First-principles data

* lanthanum ruthenium silicide LaRuSi [P4/nmm]: r2SCAN+rVV10 majority-minus-minority spin polarisation of the current 0.0 %
* L12 Ni3Pt: r2SCAN majority-minus-minority spin polarisation of the current 27 %
* scandium iron rhodium boride Sc2FeRh5B2 [P4/mbm]: r2SCAN majority-minus-minority spin polarisation of the current 44 %
* cobalt iron oxide Co2FeO4 [R-3m]: r2SCAN majority-minus-minority spin polarisation of the current 100 %
* NpRh2Si2 [I4/mmm]: r2SCAN majority-minus-minority spin polarisation of the current 0.0 %
* L10 TiGa: r2SCAN majority-minus-minority spin polarisation of the current 0.0 %
* yttrium antimonide YSb [P6_3/mmc]: r2SCAN+rVV10 majority-minus-minority spin polarisation of the current 0.0 %
* Ni2Ta6C3S6 [P-3m1]: r2SCAN+rVV10 majority-minus-minority spin polarisation of the current 0.0 %